Within ωB97M-V/SMD//B3LYP-D4, the transition state in the aqueous oxidation of the Ge-H bond of Ge(SiH3)3-H (a cluster model of SiGe) by H2O2 with HCl (3 further explicit waters, etchant at 1 mol/L, its parts already together, one-step oxidation; at this point: Ge-O forms, H-O forms, Ge-H breaks, O-O breaks and H transfer) is found to have a Wiberg bond order between the central Ge and the leaving H of 0.72, an IAO partial charge of the central Ge of -0.08 e, an IAO partial charge of the leaving hydrogen atom of 0.01 e and a bond order (Wiberg) of the nascent Ge–O bond of 0.10.